Simulation summary

With rev-vdW-DF2, we obtain for Al(iPr-amd)Cl<sub>2</sub>/NiAl(110) (Al/Ni termination) (iPr-amd: N,N'-diisopropylacetamidinate) a longest C-N bond length within the adsorbate of 1.49 Å and a longest Al-Cl bond length within the adsorbate of 2.26 Å.